The Si$_{\mathrm{Ga}}$–Va$_{\mathrm{Ga}}$ pair in beta-gallium oxide (charge -2, on the Ga site with 4 O at 1.84 to 1.87 Å, atom: O with 1 Si at 1.75 Å and 2 Ga at 1.95 Å, 1.7 Å from the defect) was studied in DFT (r2SCAN), where its ground-state partial charge on oxygen from Bader analysis equals -1.43 e and its change in O Bader charge relative to the perfect crystal equals -0.13 e.